Simulation summary

Task: estimate the r2SCAN+rVV10 result for Ge3Se2S in C2/m, monoclinic.
Answer: atomic volume 21.0 A^3/atom

Q: What does r2SCANh give for PbV2O6 in C2/m?
A: The atomic volume is 15.2 A^3/atom.